Calculated properties

IrSbS (Pmn2_1), elements: metals; r²SCAN+rVV10; lowest formation energy of an AB + BA antisite defect pair: 4.56 eV
lanthanum dysprosium oxide (LaDyO3) (Pnma); r2SCAN meta-GGA; E_form: -3.79 eV per atom